## rhombohedral barium titanium oxide, -1.6% [0001] uniaxial strain
GW (G₀W₀@LDA) results
calculated direct gap Eg,dir: 4.106 eV
experimental value: unstrained BaTiO3 (tetragonal, P4mm): smallest direct gap 3.05 eV (single crystal, 298 K, from k^2 extrapolation, optical absorption edge)

## Na2CaSnO4 (C2/m), (010) in-plane biaxial strain of +1.6%
HSE06@PBE results
calculated direct gap Eg,dir: 3.630 eV